According to r²SCAN, GaInAl2Mn4 in P4/mmm (m/n superlattice, m = 2, n = 2) (remark: doubtful) has a M_orb for the most magnetic atomic species of 0.010 μB.

At the GGA-PBEsol level, RhRuHf2 in P4/mmm (m/n superlattice, m = 2, n = 2) shows a DOS within ~0.4 eV of E_F of 0.683 states/eV per atom.

According to r²SCAN, CaGeN in P4/nmm has a volume per atom of 15.9 Å^3/atom.

According to SOGGA, Pb2CdSnS4 in P2/m has a calculated energy band gap of 0.00 eV.